DFT results

farringtonite Mg3P2O8 (011) (P21/c, #14) was studied in r²SCAN, where its adsorption energy of whole H2 in r2SCAN equals -0.19 eV.
Within r²SCAN+rVV10, K3TaS4 (Pnma) is found to have a net magnetic moment of 0.00 μB per atom.
La3InO6 (Cmc21) was studied in r²SCAN+rVV10, where its shear modulus equals 46 GPa and its Young's modulus equals 122 GPa.
Within r²SCAN+rVV10, Ga4CdAs4S (11-20) (R3m, #160) is found to have a semilocal electron affinity of 4.09 eV and a semilocal ionisation energy of 5.16 eV.
CdAg2SiSe3S (Cm, #8) was studied in r²SCAN+rVV10, where its formation energy equals -0.44 eV per atom.
Within r²SCAN, a neutral Ge vacancy in Cr2GeO6 (P42/mnm) is found to have a change of the net moment by a vacancy of -4 μB.
Sc4Tc6Si8C (P1) (no spin) was studied in r²SCAN, where its volume equals 14.3 Å³ per atom.
BiPr3O6 (11-20) (R-3, #148) was studied in r²SCAN, where its surface energy equals 0.87 J/m².
Within HSE06, InVCl3 (R-3) is found to have a theoretical band gap of 2.69 eV.
ZnHgGeS4 (I-4, #82) was studied in r²SCAN, where its density equals 4.94 g/cm³, its energy above competing phases equals 12 meV/atom and its cohesive energy equals 3.01 eV/atom.
Within r²SCAN, NbZr2C3 (Pnma, #62) is found to have a net magnetic moment of 0.00 μB per atom.
Within r²SCAN+rVV10, Ni11Ge2Se4 (P4mm) is found to have a shear modulus of 49 GPa and a Young's modulus of 124 GPa.
Mo5W2 (R-3m, #166) was studied in r²SCAN, where its density equals 12.79 g/cm³, its energy above competing phases equals 3 meV/atom, its cohesive energy equals 6.30 eV/atom and its states at Fermi level equals 0.50 per eV per atom.
Cs3PbCu4S8O32 (P1, #1) was studied in r²SCAN+U, where its energy above competing phases equals 56 meV/atom.
Within r²SCAN+U, KMoO5PCl (P4/nmm, #129) is found to have a density of 3.05 g/cm³ and an energy above competing phases of -5 meV/atom.
Within r²SCAN, CsCl-type AlPd (111) is found to have a work function of 4.53 eV.
Al72FeLa23 (P-6m2, #187) was studied in r²SCAN (remark: the magnetic order is undecided), where its largest atomic moment equals 3.35 μB, its magnetisation equals 0.02 T and its size of the spin polarisation at Fermi level equals 7 %.
Mn13Ge2 (P-1, #2) was studied in r²SCAN+rVV10, where its density equals 6.63 g/cm³, its energy above competing phases equals 53 meV/atom, its cohesive energy equals 3.59 eV/atom and its states at Fermi level equals 0.70 per eV per atom.
The (112) surface of Ni7Pt4 (P-1) was studied in r²SCAN, where its work function equals 5.04 eV.
Rb7O3 (P2/m) (no spin) was studied in r²SCAN+rVV10, where its theoretical band gap equals 0.00 eV.
As vacancy in Cs2SiAs2 (Ibam) was studied in the study of a defect in HSE06 (with r²SCAN's lattice and size correction), where its defect's donor level by HSE06, below the conduction-band bottom equals 1.04 eV, its defect's acceptor level by HSE06, above the valence-band top equals 0.96 eV and its defect's deepest level by HSE06, from the nearer band edge equals 0.85 eV.
V7MnSr16O32 (C2/m, #12) was studied in r²SCAN+U, where its volume equals 13.2 Å³ per atom.
Within r²SCAN+rVV10, Sn2CuAs3 (Cc, #9) is found to have an elongation of the equilibrium shape of 1.05.
The (010) surface of Sc2Al3 (Fdd2) was studied in r²SCAN+rVV10, where its work function equals 3.75 eV.